Computed values

compound, symmetry, case, functional, remark, result
(010)-oriented Ge3O4 surface, Pbam, 12.5-Å-thick slab, HSE06, -, mean distance to the nearest neighbour 1.904 Å; distance between the film's outermost nuclei 11.06 Å; shortest distance between two atoms 1.797 Å
TiRh8, I4/mmm, "(110) surface, 22.8 Å film", r2SCAN, -, mean distance to the nearest neighbour 2.655 Å; distance between the film's outermost nuclei 20.79 Å; shortest distance between two atoms 2.612 Å
(100)-oriented TaNb4Si3 surface, I4/mcm, 10.0-Å-thick slab, r2SCAN, -, mean distance to the nearest neighbour 2.591 Å; distance between the film's outermost nuclei 9.075 Å; shortest distance between two atoms 2.540 Å
(010)-oriented Ba2CN2Br2 surface, C2/m, 11.5-Å-thick slab, HSE06, -, mean distance to the nearest neighbour 2.217 Å; distance between the film's outermost nuclei 9.829 Å; shortest distance between two atoms 1.226 Å
Ca2NBr, R-3m, "(11-20) surface, 3.7 Å film", r2SCAN, -, mean distance to the nearest neighbour 2.402 Å; distance between the film's outermost nuclei 2.549 Å; shortest distance between two atoms 2.205 Å
(110)-oriented Sc2FeAg surface, P4/mmm, 6.6-Å-thick slab, r2SCAN, doubtful, mean distance to the nearest neighbour 2.691 Å; distance between the film's outermost nuclei 4.491 Å; shortest distance between two atoms 2.510 Å
(11-20)-oriented CuZnTe2 surface, P3m1, 4.1-Å-thick slab, r2SCAN, -, mean distance to the nearest neighbour 2.478 Å; distance between the film's outermost nuclei 3.125 Å; shortest distance between two atoms 2.443 Å
1T-PdSe2, P-3m1, "sheet, 3 layers", r2SCAN+D3(BJ), -, mean distance to the nearest neighbour 2.511 Å; height between the outermost atoms 12.62 Å; mean spacing of the layers 4.996 Å